Simulation summary

At the DD-r2SCAN level, a H interstitial defect in rock-salt MgO (in its lowest form at each charge) (remark: not checked against measurements) shows a min eig(Pij), elastic dipole tensor, q = +1, EF − E_VBM = 0 (positive for expansion) of 1.4 eV, a middle eigenvalue of the elastic dipole tensor, charge state +1, EF at the valence band maximum (positive for lattice expansion) of 6.8 eV and a highest elastic dipole principal value for the defect with charge +1, Fermi level at the top of the valence band (expansion positive) of 6.8 eV.